Calculated properties

Formula  Symmetry  Case  Method  Remark  Y 3d XPS chemical shift vs. the equivalent site in the defect-free crystal [eV]  Y 3d core-level shift with respect to the site-averaged pristine bulk value [eV]  Y 3d BE shift due to initial-state effects, relative to the same lattice site in the pristine bulk [eV]  Final-state contribution to the Y 3d core-level shift relative to the same site in the perfect crystal [eV]
cubic Y2O3  Ia-3  Bi on Y's site, charge 0, on the Y site with 6 O at 2.28 Å, atom: Y with 6 O at 2.28 to 2.29 Å, 5.3 Å from the defect  r2SCAN ΔSCF  such values missed their lab check, which had only other elements  -0.03  0.05  -0.03  0.00